amorphous InGaZnO4 (cooled at 3 K/ps), Zn atom (bonded to 4 O; to 5 O without the defect; 3.50 Å from the defect) at an O vacancy holding two H (charge 0; as two H on metals; the missing O was bonded to 1 In, 1 Ga and 1 Zn; nearest metals Zn at 2.1 Å, In at 2.1 Å, Zn at 2.7 Å, Ga at 3.0 Å and Ga at 3.1 Å); HSE06 on r2SCAN geometries (remark: such values missed their lab check; a learned potential made the glass); QCC C_Q for Zn-67 13.6 MHz